AlGaAs2 in P1, triclinic
functional: DFT-PBE
cell parameter a: 4.061 Å
unit-cell edge length b: 7.029 Å
c lattice constant: 10.73 Å

VMo2WS8 in Imm2, orthorhombic
functional: PBE+D3(BJ)
cell parameter a: 3.149 Å
unit-cell edge length b: 23.80 Å
c lattice constant: 5.460 Å

Ta2PdS3Se3 in Cm, monoclinic
functional: PBE+D3(BJ)
cell parameter a: 12.01 Å
unit-cell edge length b: 3.289 Å
c lattice constant: 9.969 Å
ρ: 7.411 g/cm3
avg. NN distance r_NN: 2.444 Å
interaxial angle β in the conventional cell: 114.3 °

Cd2Pt in Fm-3m, cubic
functional: DFT-PBEsol
cell parameter a: 6.339 Å
ρ: 10.95 g/cm3
avg. NN distance r_NN: 2.745 Å
average distance from Cd to its 4 nearest neighbors: 2.745 Å